Relaxed structures from a DFT study of an adlayer of tmeda on Al-terminated NiAl(100)

They can include metastable forms and reference structures, such as a clean host or a free molecule. Learned potentials proposed many of the starting structures, and made any amorphous part.

A slab (Al72C12H32N4Ni54), relaxed in rev-vdW-DF2 with the first 72 atoms held:
174
Lattice="12.2214 0 0 0 12.2214 0 0 0 30" pbc="T T F"
Al 2.037 0 6
Al 6.111 0 6
Al 10.184 0 6
Al 0 2.037 6
Al 4.074 2.037 6
Al 8.148 2.037 6
Al 2.037 4.074 6
Al 6.111 4.074 6
Al 10.184 4.074 6
Al 0 6.111 6
Al 4.074 6.111 6
Al 8.148 6.111 6
Al 2.037 8.148 6
Al 6.111 8.148 6
Al 10.184 8.148 6
Al 0 10.184 6
Al 4.074 10.184 6
Al 8.148 10.184 6
Ni 0 0 7.44
Ni 4.074 0 7.44
Ni 8.148 0 7.44
Ni 2.037 2.037 7.44
Ni 6.111 2.037 7.44
Ni 10.184 2.037 7.44
Ni 0 4.074 7.44
Ni 4.074 4.074 7.44
Ni 8.148 4.074 7.44
Ni 2.037 6.111 7.44
Ni 6.111 6.111 7.44
Ni 10.184 6.111 7.44
Ni 0 8.148 7.44
Ni 4.074 8.148 7.44
Ni 8.148 8.148 7.44
Ni 2.037 10.184 7.44
Ni 6.111 10.184 7.44
Ni 10.184 10.184 7.44
Al 2.037 0 8.881
Al 6.111 0 8.881
Al 10.184 0 8.881
Al 0 2.037 8.881
Al 4.074 2.037 8.881
Al 8.148 2.037 8.881
Al 2.037 4.074 8.881
Al 6.111 4.074 8.881
Al 10.184 4.074 8.881
Al 0 6.111 8.881
Al 4.074 6.111 8.881
Al 8.148 6.111 8.881
Al 2.037 8.148 8.881
Al 6.111 8.148 8.881
Al 10.184 8.148 8.881
Al 0 10.184 8.881
Al 4.074 10.184 8.881
Al 8.148 10.184 8.881
Ni 0 0 10.321
Ni 4.074 0 10.321
Ni 8.148 0 10.321
Ni 2.037 2.037 10.321
Ni 6.111 2.037 10.321
Ni 10.184 2.037 10.321
Ni 0 4.074 10.321
Ni 4.074 4.074 10.321
Ni 8.148 4.074 10.321
Ni 2.037 6.111 10.321
Ni 6.111 6.111 10.321
Ni 10.184 6.111 10.321
Ni 0 8.148 10.321
Ni 4.074 8.148 10.321
Ni 8.148 8.148 10.321
Ni 2.037 10.184 10.321
Ni 6.111 10.184 10.321
Ni 10.184 10.184 10.321
Al 6.089 0.018 11.775
Al 0.013 2.035 11.757
Al 4.065 2.047 11.792
Al 8.14 2.025 11.769
Al 2.037 4.075 11.798
Al 6.088 4.053 11.773
Al 10.192 4.091 11.767
Al 4.066 6.106 11.771
Al 8.169 6.129 11.775
Al 12.208 6.104 11.804
Al 2.023 8.146 11.757
Al 6.118 8.136 11.769
Al 10.193 8.158 11.792
Al 0 10.186 11.798
Al 4.067 10.201 11.767
Al 8.17 10.163 11.773
Al 2.05 12.215 11.804
Al 10.192 12.216 11.771
Ni 8.163 0.012 13.131
Ni 8.12 4.022 13.109
Ni 6.095 6.122 13.131
Ni 6.138 10.132 13.109
Ni 12.182 0.083 13.209
Ni 2.076 6.194 13.209
Ni 4.097 0.141 13.347
Ni 10.212 2.043 13.325
Ni 12.197 3.944 13.253
Ni 4.099 4.042 13.3
Ni 10.161 6.252 13.347
Ni 4.046 8.154 13.325
Ni 2.061 10.055 13.253
Ni 10.159 10.152 13.3
Ni 2.044 2.039 13.381
Ni 6.066 2.043 13.399
Ni 12.215 8.149 13.381
Ni 8.192 8.154 13.399
Al 10.107 4.141 14.521
Al 4.151 10.252 14.521
Al 2.025 4.184 14.572
Al 0.022 6.003 14.565
Al 8.067 6.029 14.569
Al 4.131 6.09 14.626
Al 0.012 10.295 14.572
Al 2.015 12.113 14.565
Al 6.192 12.14 14.569
Al 10.127 12.2 14.626
Al 0.033 1.998 14.743
Al 8.155 2.036 14.66
Al 6.175 4.13 14.652
Al 2.004 8.109 14.743
Al 6.103 8.147 14.66
Al 8.083 10.241 14.652
Al 4.024 2.098 14.789
Al 10.234 8.209 14.788
H 2.315 0.669 16.866
H 1.725 3.437 16.873
H 11.943 6.779 16.866
H 0.312 9.548 16.872
N 3.914 2.011 17.034
N 0.131 2.095 17.028
H 11.626 4.086 17.049
N 10.345 8.122 17.033
N 1.906 8.205 17.027
H 2.633 10.195 17.048
H 4.662 0.024 17.088
H 5.91 1.305 17.143
H 10.361 2.817 17.114
H 9.596 6.135 17.088
H 8.348 7.416 17.142
H 3.898 8.926 17.115
H 3.626 4.112 17.272
H 1.633 6.107 17.293
H 10.633 10.222 17.272
H 0.403 12.218 17.294
H 10.949 0.57 17.402
H 5.302 3.558 17.41
H 3.309 6.68 17.403
H 8.957 9.668 17.409
C 4.911 1.014 17.498
C 2.579 1.53 17.515
C 1.463 2.571 17.516
C 11.36 3.105 17.473
C 9.347 7.125 17.498
C 11.68 7.641 17.515
C 0.574 8.682 17.515
C 2.899 9.215 17.473
C 11.988 0.81 17.671
C 4.262 3.308 17.667
C 2.269 6.92 17.671
C 9.997 9.419 17.666
H 2.72 1.139 18.541
H 1.32 2.957 18.545
H 11.538 7.25 18.541
H 0.718 9.068 18.544
H 4.91 0.97 18.605
H 11.354 3.165 18.579
H 9.349 7.081 18.604
H 2.904 9.275 18.579
H 12.077 0.9 18.772
H 4.159 3.231 18.766
H 2.18 7.01 18.772
H 10.099 9.341 18.765

A slab (Al72C18H48N6Ni54), relaxed in rev-vdW-DF2 with the first 72 atoms held:
198
Lattice="12.2214 0 0 0 12.2214 0 0 0 30" pbc="T T F"
Al 2.037 0 6
Al 6.111 0 6
Al 10.184 0 6
Al 0 2.037 6
Al 4.074 2.037 6
Al 8.148 2.037 6
Al 2.037 4.074 6
Al 6.111 4.074 6
Al 10.184 4.074 6
Al 0 6.111 6
Al 4.074 6.111 6
Al 8.148 6.111 6
Al 2.037 8.148 6
Al 6.111 8.148 6
Al 10.184 8.148 6
Al 0 10.184 6
Al 4.074 10.184 6
Al 8.148 10.184 6
Ni 0 0 7.44
Ni 4.074 0 7.44
Ni 8.148 0 7.44
Ni 2.037 2.037 7.44
Ni 6.111 2.037 7.44
Ni 10.184 2.037 7.44
Ni 0 4.074 7.44
Ni 4.074 4.074 7.44
Ni 8.148 4.074 7.44
Ni 2.037 6.111 7.44
Ni 6.111 6.111 7.44
Ni 10.184 6.111 7.44
Ni 0 8.148 7.44
Ni 4.074 8.148 7.44
Ni 8.148 8.148 7.44
Ni 2.037 10.184 7.44
Ni 6.111 10.184 7.44
Ni 10.184 10.184 7.44
Al 2.037 0 8.881
Al 6.111 0 8.881
Al 10.184 0 8.881
Al 0 2.037 8.881
Al 4.074 2.037 8.881
Al 8.148 2.037 8.881
Al 2.037 4.074 8.881
Al 6.111 4.074 8.881
Al 10.184 4.074 8.881
Al 0 6.111 8.881
Al 4.074 6.111 8.881
Al 8.148 6.111 8.881
Al 2.037 8.148 8.881
Al 6.111 8.148 8.881
Al 10.184 8.148 8.881
Al 0 10.184 8.881
Al 4.074 10.184 8.881
Al 8.148 10.184 8.881
Ni 0 0 10.321
Ni 4.074 0 10.321
Ni 8.148 0 10.321
Ni 2.037 2.037 10.321
Ni 6.111 2.037 10.321
Ni 10.184 2.037 10.321
Ni 0 4.074 10.321
Ni 4.074 4.074 10.321
Ni 8.148 4.074 10.321
Ni 2.037 6.111 10.321
Ni 6.111 6.111 10.321
Ni 10.184 6.111 10.321
Ni 0 8.148 10.321
Ni 4.074 8.148 10.321
Ni 8.148 8.148 10.321
Ni 2.037 10.184 10.321
Ni 6.111 10.184 10.321
Ni 10.184 10.184 10.321
Al 8.145 6.109 11.731
Al 10.166 0.01 11.771
Al 0 2.039 11.767
Al 4.074 2.032 11.759
Al 8.164 2.043 11.784
Al 2.051 4.088 11.766
Al 6.102 4.069 11.794
Al 10.195 4.061 11.782
Al 4.078 6.097 11.781
Al 12.215 6.126 11.787
Al 2.036 8.13 11.767
Al 6.105 8.161 11.788
Al 10.199 8.158 11.777
Al 4.069 10.18 11.762
Al 8.135 10.179 11.784
Al 12.216 10.186 11.768
Al 2.032 12.219 11.808
Al 6.124 12.218 11.763
Ni 6.13 1.987 13.188
Ni 0.069 4.101 13.192
Ni 6.193 6.114 13.248
Ni 10.088 6.112 13.246
Ni 4.024 8.125 13.214
Ni 10.157 10.249 13.219
Ni 12.191 0.024 13.259
Ni 10.188 1.964 13.306
Ni 2.065 2.05 13.259
Ni 4.015 4.057 13.281
Ni 8.158 4.162 13.253
Ni 8.158 8.052 13.253
Ni 0.09 8.152 13.282
Ni 2.015 10.158 13.255
Ni 6.093 10.268 13.264
Ni 4.083 12.193 13.255
Ni 8.139 0 13.374
Ni 2.029 6.108 13.378
Al 4.109 1.997 14.542
Al 0.04 2.071 14.548
Al 4.04 10.156 14.55
Al 8.125 2.14 14.575
Al 6.089 4.021 14.631
Al 10.256 4.05 14.575
Al 4.175 6.109 14.557
Al 12.109 6.101 14.595
Al 6.073 8.197 14.598
Al 10.234 8.197 14.552
Al 8.136 10.08 14.572
Al 12.197 10.218 14.551
Al 6.128 0.03 14.723
Al 2.02 4.093 14.72
Al 2.068 8.117 14.731
Al 2.03 12.215 14.727
Al 10.151 12.194 14.733
Al 8.126 6.107 14.759
H 3.439 5.848 16.848
H 8.412 1.375 16.87
H 8.202 4.019 16.92
H 0.668 6.351 16.894
H 7.883 10.831 16.869
N 10.027 0.063 17.048
N 2.142 4.223 17.046
H 12.005 0.793 17.132
H 10.729 2.054 17.085
H 2.884 2.25 17.119
H 4.139 3.533 17.062
N 8.109 6.104 17.083
H 6.302 7.181 17.134
N 1.971 7.973 17.065
H 12.193 8.649 17.093
H 5.58 10.156 17.092
H 4.299 11.414 17.142
N 6.276 12.148 17.062
H 9.952 7.141 17.217
H 8.497 8.172 17.157
H 1.216 9.94 17.152
H 6.485 2.042 17.265
H 0.032 4.425 17.268
H 9.743 4.803 17.269
H 6.115 5.416 17.276
H 4.081 7.777 17.27
H 9.806 10.173 17.25
H 11.451 10.807 17.44
C 8.694 0.525 17.528
C 11.005 1.072 17.502
H 4.851 1.393 17.489
H 0.683 2.786 17.457
C 3.162 3.251 17.487
C 8.674 4.802 17.544
C 2.602 5.559 17.519
C 1.527 6.634 17.54
C 0.947 8.936 17.516
H 3.431 9.414 17.458
C 5.299 11.135 17.511
C 7.609 11.681 17.53
C 6.731 6.274 17.59
C 8.916 7.245 17.58
C 5.911 1.209 17.699
C 0.867 3.842 17.686
C 3.251 8.359 17.692
C 10.397 10.997 17.674
H 3.025 5.431 18.536
H 8.825 0.926 18.552
H 11.015 1.123 18.61
H 3.223 3.238 18.595
H 1.139 6.753 18.573
H 0.889 8.942 18.625
H 5.288 11.08 18.619
H 7.487 11.274 18.554
H 6.731 6.379 18.691
H 8.896 7.278 18.683
H 6.062 1.155 18.796
H 0.931 3.975 18.784
H 3.199 8.229 18.792
H 10.266 11.049 18.773
C 8.46 4.384 18.997
H 10.861 5.593 18.994
H 8.856 3.339 19.072
H 7.38 4.311 19.206
N 9.058 5.23 20.028
C 10.511 5.215 19.965
H 10.925 4.188 20.105
H 10.922 5.864 20.752
C 8.597 4.826 21.347
H 7.5 4.896 21.396
H 8.888 3.779 21.598
H 9.022 5.491 22.112

A slab (Al72C18H48N6Ni54), relaxed in rev-vdW-DF2 with the first 72 atoms held:
198
Lattice="12.2214 0 0 0 12.2214 0 0 0 30" pbc="T T F"
Al 2.037 0 6
Al 6.111 0 6
Al 10.184 0 6
Al 0 2.037 6
Al 4.074 2.037 6
Al 8.148 2.037 6
Al 2.037 4.074 6
Al 6.111 4.074 6
Al 10.184 4.074 6
Al 0 6.111 6
Al 4.074 6.111 6
Al 8.148 6.111 6
Al 2.037 8.148 6
Al 6.111 8.148 6
Al 10.184 8.148 6
Al 0 10.184 6
Al 4.074 10.184 6
Al 8.148 10.184 6
Ni 0 0 7.44
Ni 4.074 0 7.44
Ni 8.148 0 7.44
Ni 2.037 2.037 7.44
Ni 6.111 2.037 7.44
Ni 10.184 2.037 7.44
Ni 0 4.074 7.44
Ni 4.074 4.074 7.44
Ni 8.148 4.074 7.44
Ni 2.037 6.111 7.44
Ni 6.111 6.111 7.44
Ni 10.184 6.111 7.44
Ni 0 8.148 7.44
Ni 4.074 8.148 7.44
Ni 8.148 8.148 7.44
Ni 2.037 10.184 7.44
Ni 6.111 10.184 7.44
Ni 10.184 10.184 7.44
Al 2.037 0 8.881
Al 6.111 0 8.881
Al 10.184 0 8.881
Al 0 2.037 8.881
Al 4.074 2.037 8.881
Al 8.148 2.037 8.881
Al 2.037 4.074 8.881
Al 6.111 4.074 8.881
Al 10.184 4.074 8.881
Al 0 6.111 8.881
Al 4.074 6.111 8.881
Al 8.148 6.111 8.881
Al 2.037 8.148 8.881
Al 6.111 8.148 8.881
Al 10.184 8.148 8.881
Al 0 10.184 8.881
Al 4.074 10.184 8.881
Al 8.148 10.184 8.881
Ni 0 0 10.321
Ni 4.074 0 10.321
Ni 8.148 0 10.321
Ni 2.037 2.037 10.321
Ni 6.111 2.037 10.321
Ni 10.184 2.037 10.321
Ni 0 4.074 10.321
Ni 4.074 4.074 10.321
Ni 8.148 4.074 10.321
Ni 2.037 6.111 10.321
Ni 6.111 6.111 10.321
Ni 10.184 6.111 10.321
Ni 0 8.148 10.321
Ni 4.074 8.148 10.321
Ni 8.148 8.148 10.321
Ni 2.037 10.184 10.321
Ni 6.111 10.184 10.321
Ni 10.184 10.184 10.321
Al 2.039 8.151 11.731
Al 6.108 -0.001 11.752
Al 10.182 0.005 11.768
Al 0.018 2.02 11.764
Al 4.058 2.04 11.763
Al 8.15 2.042 11.806
Al 2.039 4.082 11.787
Al 6.114 4.073 11.772
Al 10.188 4.08 11.761
Al 4.076 6.106 11.777
Al 8.137 6.13 11.767
Al 12.202 6.09 11.78
Al 6.105 8.144 11.782
Al 10.191 8.148 11.785
Al 4.091 10.201 11.799
Al 8.153 10.169 11.761
Al 12.218 10.185 11.784
Al 2.034 12.218 11.78
Ni 12.2 0.02 13.244
Ni 4.088 4.03 13.218
Ni 6.139 6.094 13.244
Ni 2.041 10.106 13.243
Ni 6.21 10.158 13.242
Ni 10.147 10.206 13.209
Ni 8.157 12.207 13.248
Ni 4.046 0.096 13.255
Ni 6.092 2.045 13.252
Ni 10.216 2.022 13.257
Ni 0.036 3.948 13.251
Ni 8.134 4.108 13.258
Ni 2.026 6.212 13.254
Ni 10.065 6.151 13.276
Ni 0.096 8.128 13.251
Ni 3.988 8.148 13.252
Ni 2.044 2.046 13.371
Ni 8.151 8.156 13.371
Al 10.191 4.076 14.483
Al 12.162 6.034 14.533
Al 6.107 12.213 14.48
Al 10.165 0.007 14.627
Al 6.119 4.055 14.63
Al 2.053 4.186 14.592
Al 4.098 6.059 14.577
Al 6.009 8.147 14.564
Al 10.292 8.179 14.577
Al 4.13 10.231 14.617
Al 12.173 10.201 14.611
Al 2.027 12.121 14.554
Al 0.034 1.981 14.727
Al 8.151 2.042 14.71
Al 4.051 2.084 14.724
Al 8.089 6.146 14.732
Al 8.197 10.166 14.72
Al 2.05 8.178 14.756
H 2.338 0.644 16.837
H 1.732 3.401 16.899
H 0.016 7.657 16.885
H 9.519 7.844 16.868
H 6.769 8.448 16.855
N 0.16 2.037 17.037
N 3.907 2.007 17.039
N 8.154 6.272 17.038
N 8.13 10.017 17.047
H 4.671 0.046 17.059
H 5.908 1.353 17.104
H 10.389 2.715 17.103
H 11.64 4.006 17.075
H 8.814 4.272 17.105
H 10.116 5.511 17.063
N 2.035 8.181 17.073
H 2.676 10.188 17.131
H 6.164 10.765 17.067
H 7.461 12.013 17.109
H 1.106 6.306 17.212
H 3.441 6.605 17.22
H 4.138 8.243 17.172
H 3.609 4.107 17.262
H 6.055 6.573 17.262
H 10.234 9.731 17.274
H 0.915 9.962 17.294
H 0.448 12.159 17.251
H 11.003 0.51 17.391
H 5.273 3.532 17.443
H 6.622 4.903 17.408
C 4.924 1.032 17.479
C 2.592 1.491 17.51
C 1.476 2.525 17.532
C 11.375 3.019 17.484
C 9.13 5.257 17.481
C 0.878 7.345 17.508
C 8.658 7.587 17.522
C 7.623 8.701 17.519
C 7.148 11.027 17.485
H 9.647 11.391 17.452
C 3.316 7.637 17.586
C 1.896 9.559 17.592
C 12.041 0.741 17.658
C 4.228 3.299 17.68
C 6.858 5.942 17.668
C 9.42 10.345 17.689
H 2.736 1.073 18.526
H 9.052 7.443 18.548
H 7.217 8.839 18.541
H 4.945 0.973 18.586
H 1.329 2.89 18.567
H 11.351 3.067 18.592
H 9.187 5.237 18.589
H 7.089 11.05 18.593
H 3.327 7.66 18.688
H 2.007 9.574 18.692
H 12.143 0.804 18.76
H 4.1 3.226 18.779
H 6.926 6.05 18.768
H 9.346 10.218 18.788
H 2.087 5.351 18.916
H 11.69 6.823 19.009
C 0.407 7.434 18.958
H 0.105 8.469 19.186
C 1.66 5.593 19.898
H 0.756 4.955 20.047
N 1.353 7.011 19.988
H 2.4 5.324 20.667
C 0.852 7.348 21.311
H 0.684 8.432 21.381
H 12.113 6.832 21.548
H 1.59 7.06 22.074

A slab (Al72C18H48N6Ni54), relaxed in rev-vdW-DF2 with the first 72 atoms held:
198
Lattice="12.2214 0 0 0 12.2214 0 0 0 30" pbc="T T F"
Al 2.037 0 6
Al 6.111 0 6
Al 10.184 0 6
Al 0 2.037 6
Al 4.074 2.037 6
Al 8.148 2.037 6
Al 2.037 4.074 6
Al 6.111 4.074 6
Al 10.184 4.074 6
Al 0 6.111 6
Al 4.074 6.111 6
Al 8.148 6.111 6
Al 2.037 8.148 6
Al 6.111 8.148 6
Al 10.184 8.148 6
Al 0 10.184 6
Al 4.074 10.184 6
Al 8.148 10.184 6
Ni 0 0 7.44
Ni 4.074 0 7.44
Ni 8.148 0 7.44
Ni 2.037 2.037 7.44
Ni 6.111 2.037 7.44
Ni 10.184 2.037 7.44
Ni 0 4.074 7.44
Ni 4.074 4.074 7.44
Ni 8.148 4.074 7.44
Ni 2.037 6.111 7.44
Ni 6.111 6.111 7.44
Ni 10.184 6.111 7.44
Ni 0 8.148 7.44
Ni 4.074 8.148 7.44
Ni 8.148 8.148 7.44
Ni 2.037 10.184 7.44
Ni 6.111 10.184 7.44
Ni 10.184 10.184 7.44
Al 2.037 0 8.881
Al 6.111 0 8.881
Al 10.184 0 8.881
Al 0 2.037 8.881
Al 4.074 2.037 8.881
Al 8.148 2.037 8.881
Al 2.037 4.074 8.881
Al 6.111 4.074 8.881
Al 10.184 4.074 8.881
Al 0 6.111 8.881
Al 4.074 6.111 8.881
Al 8.148 6.111 8.881
Al 2.037 8.148 8.881
Al 6.111 8.148 8.881
Al 10.184 8.148 8.881
Al 0 10.184 8.881
Al 4.074 10.184 8.881
Al 8.148 10.184 8.881
Ni 0 0 10.321
Ni 4.074 0 10.321
Ni 8.148 0 10.321
Ni 2.037 2.037 10.321
Ni 6.111 2.037 10.321
Ni 10.184 2.037 10.321
Ni 0 4.074 10.321
Ni 4.074 4.074 10.321
Ni 8.148 4.074 10.321
Ni 2.037 6.111 10.321
Ni 6.111 6.111 10.321
Ni 10.184 6.111 10.321
Ni 0 8.148 10.321
Ni 4.074 8.148 10.321
Ni 8.148 8.148 10.321
Ni 2.037 10.184 10.321
Ni 6.111 10.184 10.321
Ni 10.184 10.184 10.321
Al 0.003 6.113 11.731
Al 2.024 0.004 11.764
Al 6.116 0.001 11.809
Al 0.015 2.044 11.787
Al 4.079 2.041 11.763
Al 8.154 2.035 11.769
Al 2.042 4.063 11.791
Al 6.111 4.089 11.769
Al 10.17 4.063 11.775
Al 4.066 6.123 11.785
Al 8.151 6.093 11.783
Al 6.095 8.132 11.764
Al 2.048 8.152 11.795
Al 10.173 8.161 11.78
Al 4.074 10.188 11.76
Al 8.149 10.183 11.765
Al 12.207 10.183 11.781
Al 10.203 12.21 11.77
Ni 10.22 1.969 13.212
Ni 4.12 4.095 13.216
Ni 10.276 6.107 13.245
Ni 8.075 8.124 13.183
Ni 12.211 8.071 13.238
Ni 2.023 10.234 13.191
Ni 4.064 0.023 13.255
Ni 2.051 1.959 13.264
Ni 6.136 2.059 13.262
Ni 8.055 4.066 13.292
Ni 12.211 4.172 13.254
Ni 1.944 6.108 13.264
Ni 4.136 8.16 13.282
Ni 6.088 10.165 13.255
Ni 10.184 10.259 13.306
Ni 8.179 12.194 13.259
Ni 0.009 0.009 13.378
Ni 6.109 6.11 13.372
Al 4.106 2.062 14.548
Al 10.138 4.017 14.541
Al 8.111 10.148 14.549
Al 4.046 10.219 14.545
Al 8.181 1.997 14.551
Al 0.013 2.149 14.595
Al 2.071 4.026 14.605
Al 3.969 6.112 14.568
Al 8.25 6.124 14.578
Al 2.06 8.202 14.635
Al 10.11 8.173 14.569
Al 0.025 10.084 14.564
Al 6.118 -0.001 14.725
Al 10.221 0.028 14.735
Al 6.076 4.101 14.732
Al 6.134 8.121 14.723
Al 2.022 12.191 14.721
Al 12.217 6.139 14.756
H 11.972 10.823 16.848
H 0.286 1.367 16.907
H 7.497 5.837 16.873
H 4.733 6.365 16.863
H 2.013 6.538 16.985
N 1.892 0.045 17.059
H 3.867 0.783 17.134
H 2.584 2.039 17.096
H 6.917 2.248 17.132
H 8.174 3.526 17.082
N 6.182 4.226 17.052
H 10.224 5.374 17.134
N 12.177 6.167 17.081
H 10.759 7.725 17.131
N 6.046 7.976 17.056
H 4.053 8.673 17.086
H 5.312 9.952 17.138
H 9.646 10.153 17.08
H 8.379 11.419 17.141
N 10.362 12.138 17.058
H 11.529 4.158 17.182
H 1.58 4.85 17.216
H 10.597 2.024 17.271
H 4.071 4.442 17.26
H 8.156 7.751 17.27
H 0.233 8.255 17.274
H 1.69 10.151 17.252
C 0.561 0.501 17.546
C 2.868 1.058 17.509
H 8.949 1.399 17.471
H 4.708 2.8 17.454
C 7.194 3.248 17.501
C 6.646 5.558 17.53
C 5.58 6.643 17.526
C 5.033 8.952 17.505
H 7.522 9.397 17.457
H 3.325 10.801 17.455
C 9.378 11.132 17.506
C 11.694 11.66 17.524
C 11.215 5.144 17.558
C 1.339 5.872 17.558
C 11.734 7.483 17.586
C 10.003 1.201 17.695
C 4.899 3.854 17.683
C 7.329 8.343 17.689
C 2.269 10.982 17.683
H 5.17 6.768 18.549
H 11.566 11.235 18.54
H 0.691 0.879 18.58
H 2.886 1.106 18.618
H 7.249 3.237 18.609
H 7.047 5.43 18.555
H 4.978 8.963 18.614
H 9.37 11.071 18.614
H 11.172 5.14 18.661
H 11.626 7.465 18.687
H 10.142 1.142 18.793
H 1.054 3.468 18.775
H 4.955 3.989 18.782
H 7.269 8.213 18.788
H 2.133 11.031 18.782
C 1.67 6.068 19.034
H 2.781 5.94 19.114
H 1.469 7.111 19.331
C 1.329 3.795 19.787
H 2.419 3.6 19.927
N 0.988 5.194 19.987
H 0.775 3.174 20.508
C 1.277 5.605 21.352
H 0.96 6.648 21.503
H 2.363 5.535 21.597
H 0.726 4.968 22.058

A slab (Al72C18H48N6Ni54), relaxed in rev-vdW-DF2 with the first 72 atoms held:
198
Lattice="12.2214 0 0 0 12.2214 0 0 0 30" pbc="T T F"
Al 2.037 0 6
Al 6.111 0 6
Al 10.184 0 6
Al 0 2.037 6
Al 4.074 2.037 6
Al 8.148 2.037 6
Al 2.037 4.074 6
Al 6.111 4.074 6
Al 10.184 4.074 6
Al 0 6.111 6
Al 4.074 6.111 6
Al 8.148 6.111 6
Al 2.037 8.148 6
Al 6.111 8.148 6
Al 10.184 8.148 6
Al 0 10.184 6
Al 4.074 10.184 6
Al 8.148 10.184 6
Ni 0 0 7.44
Ni 4.074 0 7.44
Ni 8.148 0 7.44
Ni 2.037 2.037 7.44
Ni 6.111 2.037 7.44
Ni 10.184 2.037 7.44
Ni 0 4.074 7.44
Ni 4.074 4.074 7.44
Ni 8.148 4.074 7.44
Ni 2.037 6.111 7.44
Ni 6.111 6.111 7.44
Ni 10.184 6.111 7.44
Ni 0 8.148 7.44
Ni 4.074 8.148 7.44
Ni 8.148 8.148 7.44
Ni 2.037 10.184 7.44
Ni 6.111 10.184 7.44
Ni 10.184 10.184 7.44
Al 2.037 0 8.881
Al 6.111 0 8.881
Al 10.184 0 8.881
Al 0 2.037 8.881
Al 4.074 2.037 8.881
Al 8.148 2.037 8.881
Al 2.037 4.074 8.881
Al 6.111 4.074 8.881
Al 10.184 4.074 8.881
Al 0 6.111 8.881
Al 4.074 6.111 8.881
Al 8.148 6.111 8.881
Al 2.037 8.148 8.881
Al 6.111 8.148 8.881
Al 10.184 8.148 8.881
Al 0 10.184 8.881
Al 4.074 10.184 8.881
Al 8.148 10.184 8.881
Ni 0 0 10.321
Ni 4.074 0 10.321
Ni 8.148 0 10.321
Ni 2.037 2.037 10.321
Ni 6.111 2.037 10.321
Ni 10.184 2.037 10.321
Ni 0 4.074 10.321
Ni 4.074 4.074 10.321
Ni 8.148 4.074 10.321
Ni 2.037 6.111 10.321
Ni 6.111 6.111 10.321
Ni 10.184 6.111 10.321
Ni 0 8.148 10.321
Ni 4.074 8.148 10.321
Ni 8.148 8.148 10.321
Ni 2.037 10.184 10.321
Ni 6.111 10.184 10.321
Ni 10.184 10.184 10.321
Al 10.182 0.003 11.731
Al 2.03 0.002 11.787
Al 0.005 2.037 11.78
Al 4.072 2.021 11.762
Al 8.133 2.055 11.8
Al 2.038 4.077 11.771
Al 6.112 4.073 11.752
Al 10.188 4.068 11.782
Al 4.069 6.114 11.806
Al 8.163 6.116 11.761
Al 12.203 6.096 11.767
Al 6.105 8.147 11.768
Al 2.031 8.152 11.762
Al 10.185 8.154 11.785
Al 0.02 10.164 11.778
Al 4.088 10.204 11.765
Al 8.146 10.181 11.781
Al 6.114 12.219 11.78
Ni 8.227 0.004 13.241
Ni 2.082 2.052 13.216
Ni 0.018 4.093 13.246
Ni 8.174 4.174 13.246
Ni 6.126 6.122 13.249
Ni 8.129 8.11 13.209
Ni 6.086 10.166 13.244
Ni 10.201 10.281 13.249
Ni 6.018 2.012 13.252
Ni 10.186 1.951 13.256
Ni 4.067 4.056 13.251
Ni 2.003 6.095 13.257
Ni 12.183 8.02 13.271
Ni 4.088 8.181 13.257
Ni 2.16 10.223 13.258
Ni 12.121 12.205 13.254
Ni 4.066 0.009 13.372
Ni 10.177 6.115 13.37
Al 6.12 4.072 14.48
Al 2.034 8.151 14.484
Al 0.072 10.118 14.528
Al 1.926 0.021 14.592
Al 0.054 2.054 14.591
Al 8.101 2.09 14.622
Al 10.185 3.974 14.562
Al 2.058 4.08 14.63
Al 6.103 8.13 14.628
Al 10.158 8.256 14.579
Al 8.129 10.136 14.599
Al 6.213 12.214 14.555
Al 4.032 2.017 14.722
Al 12.187 6.045 14.731
Al 4.069 6.115 14.71
Al 8.168 6.166 14.721
Al 4.127 10.22 14.73
Al 10.155 0.013 14.757
H 5.471 0.287 16.836
H 9.867 4.739 16.857
H 10.513 7.482 16.873
H 10.848 10.245 16.89
H 2.71 11.94 16.893
N 4.131 1.875 17.04
H 6.105 2.607 17.05
N 8.318 6.121 17.045
N 12.063 6.093 17.037
N 4.054 10.35 17.038
H 8.092 0.453 17.131
H 4.818 3.864 17.1
H 7.538 4.168 17.078
H 6.311 5.485 17.111
H 1.853 6.72 17.107
H 0.635 8.041 17.074
H 3.349 8.366 17.105
H 2.074 9.634 17.067
N 10.146 12.21 17.077
H 11.596 1.524 17.234
H 9.905 2.08 17.174
H 12.096 11.451 17.218
H 2.026 1.619 17.269
H 11.718 4.001 17.255
H 8.649 8.218 17.269
H 6.157 10.602 17.257
H 8.468 10.939 17.29
H 1.179 4.527 17.384
H 6.975 7.672 17.428
H 5.553 8.946 17.412
C 4.628 0.553 17.509
C 5.125 2.875 17.474
H 2.638 3.271 17.462
C 7.292 5.158 17.49
C 9.626 5.596 17.519
C 10.757 6.615 17.524
C 0.873 7.049 17.486
C 3.055 9.357 17.482
C 11.082 11.131 17.512
C 3.58 11.673 17.53
C 10.575 1.312 17.593
C 8.784 11.951 17.591
C 2.849 2.218 17.689
C 0.149 4.787 17.657
C 8.012 7.42 17.679
C 5.341 9.992 17.667
H 5.049 0.69 18.526
H 9.481 5.193 18.541
H 5.19 2.897 18.581
H 7.268 5.106 18.598
H 10.908 7.004 18.551
H 0.894 7.098 18.594
H 3.001 9.336 18.59
H 3.208 11.531 18.563
H 10.544 1.321 18.695
H 8.757 12.056 18.692
H 2.922 2.08 18.786
H 0.054 4.854 18.759
H 8.126 7.347 18.78
H 5.277 10.106 18.768
H 0.726 0.296 18.934
H 11.727 9.775 19.015
C 11.03 10.652 18.962
H 10.027 10.253 19.184
C 0.518 12.072 19.916
N 11.356 11.631 19.996
H 1.236 11.232 20.073
H 0.709 0.613 20.686
C 11.06 11.1 21.317
H 9.996 10.828 21.38
H 11.664 10.194 21.557
H 11.27 11.862 22.081
